First-principles data

Crystal; Space group; Case; Functional; Remark; Result; experiment
NbWS2Se2; C2/m; 2D sheet, 1 ML; HSE06+D3(BJ); doubtful: it includes the strain energy of another functional's geometry; heat of formation -0.78 eV atom⁻¹; -
zirconium titanium silicide Zr2TiSi2; P4/mbm; (100) surface, d_slab = 10.2 Å; DFT (PBEsol); -; work function φ 3.54 eV; -
lead cadmium tin telluride PbCdSn2Te4; P2/m; neutral Pb vacancy (VPb), 32-atom cell, chemical potentials of the pure elements; DFT (r2SCAN); -; E_f 1.25 eV; -
stannous oxide; Pca21; -; DFT-LDA; -; "calculated width of the largest electronic gap close to E_F 1.555 eV; calculated E_LUMO − E_HOMO 1.555 eV"; SnO (P4/nmm): band gap 0.7 eV
SnGe3Te4; Pm; neutral H interstitial, 32-atom cell, from the pure elements; r2SCAN+rVV10; -; E_f 1.04 eV; -
TiTa4Nb5; P4/mmm; (101) surface, 9.6 Å film; hybrid DFT (HSE06); doubtful; density of states within about 0.2 eV of the Fermi energy 0.867 states/eV per atom; -
intermetallic Ti3Cu2Al4; C2/m; (001) surface, d_slab = 20.3 Å; DFT (r2SCAN); -; work function φ 4.23 eV; -
TaPt2Ni; Pmmn; (100) surface, 8.8 Å film; r2SCAN+rVV10; -; density of states within about 0.2 eV of the Fermi energy 0.597 states/eV per atom; -